Calculated properties

Compound; System; Method; Effective coordination number of Ho; Average bond length lav of Ho [Å]; Effective coordination number of Zr; Average bond length lav of Zr [Å]; Effective coordination number of O; Average bond length lav of O [Å]
polar orthorhombic (Pca21) ZrO2 with Ho on 6.25% of the cation sites and compensating vacancies on 1.56% of the O sites; stress-free, one quasi-random Zr30Ho2O63 cell; r2SCAN+rVV10; 6.4; 2.262; 6.6; 2.144; 3.4; 2.148